{"compound": "a-SiO2 with a surface OH coverage of 4.1 per nm²", "system": "reaction O-[C3H9Si]* + MoO2Cl2 → O-MoO2Cl* + [C3H9Si]Cl at a full inhibitor layer of (dimethylamino)trimethylsilane (bound by SiMe3(NMe2) + H* → SiC3H9* + C2H7N; 2.8 per nm²), less one molecule per cell,, A = 1.45 nm² per cell", "method": "optB88-vdW//r²SCAN+rVV10", "remark": "not checked against measurements; one patch of a glass that a learned potential made; the slab has a lower form", "transition-state energy relative to the separated reactants [eV]": 0.89, "activation barrier from the adsorbed state [eV]": 1.42, "ΔE_r for forming the adsorbed products from the non-interacting reactants [eV]": -0.41, "reaction energy including product desorption, relative to the separated reactants [eV]": 0.43}
{"compound": "gas-phase reaction Ir(EtCp)(cod) + H2 → IrH(cod) + EtCpH", "system": "cod: 1,5-cyclooctadiene", "method": "CCSD(T)//PBE0-D3(BJ)", "remark": "not checked against measurements", "enthalpy change of the reaction at 298 K [kJ/mol]": 247.5}